Computed values

ωB97X-D3(BJ) predicts that gaseous Nb(NMe2)⁻ (quartet, anion of: (dimethylamido)niobium) has a zero-point vibrational energy of 2.193 eV. r2SCAN-D4//ωB97X-D3(BJ) predicts that the gas-phase dissociative electron attachment e⁻ + InH(NH2)2 → InH(NH2) + NH2⁻ (remark: not checked against measurements) has a thermodynamic threshold energy at 0 K of 2.39 eV.